[r²SCAN] PbAl2ZrO6 (10-10) surface (P-3m1, #164), 11.9 Å thick: surface energy = -0.31 J/m2
[r²SCAN] Hf2ZrTiN2 (Amm2), (010) surface, 11.2 Å film: surface energy = 2.44 J/m2
[HISS] TlInF3 (110) surface (C2/m, #12), 8.4 Å thick (remark: doubtful: it includes the strain energy of another functional's geometry): surface energy = 0.17 J/m2
[r2SCAN+rVV10] IrCo2Ni (11-20) surface (P-6m2, #187), 7.8 Å thick (remark: doubtful: it includes the strain energy of another functional's geometry): surface energy = 2.86 J/m2
[r²SCAN] Cr2InCl6 (11-20) surface (P-31m, #162), 12.4 Å thick: surface energy = 0.10 J/m2
[r²SCAN] TaCu2 (11-20) surface (P6/mmm, #191), 8.4 Å thick: surface energy = 2.45 J/m2
[r²SCAN] Ti5Sn (100) surface (Cmmm, #65), 4.0 Å thick: surface energy = 1.73 J/m2
[PET-OMat-S (machine-learned potential)] MoFe2B4 (001) surface (Immm, #71), 18.8 Å thick: surface energy = 2.40 J/m2
[r²SCAN] CdHg3ZnTe5 (100) surface (Imm2, #44), 4.5 Å thick: surface energy = 0.16 J/m2
[r²SCAN] RbO3 (010) surface (P21/c, #14), 8.5 Å thick (remark: doubtful: it includes the strain energy of another functional's geometry): surface energy = 0.16 J/m2
[HSE06] Rb2KAt3 (11-20) surface (P-3m1, #164), 5.2 Å thick: surface energy = 0.13 J/m2
[r²SCAN] V3C2 (010) surface (Cmcm, #63), 4.6 Å thick: surface energy = 3.87 J/m2